second transition state in the aqueous cleavage of the Si-Si bond of SiF3-SiH3 (a cluster model of silicon) by HF with H3O⁺, 3 further explicit waters, etchant at 1 mol/L, its parts already together, associative path; at this point: Si-Si breaks and H transfer
functional: B3LYP-D4/C-PCM
distance between the central Si and the leaving Si: 3.206 Å
magnitude of the unstable-mode frequency: 218 cm⁻¹